First-principles data

1. RuMoTaTi (space group F-43m): HSE06 hybrid DFT DOS within ~0.4 eV of EF 0.599 states/eV per atom